L12 Pd3Fe (Pm-3m)
functional: r2SCAN meta-GGA
atomic volume: 14.4 Å³/atom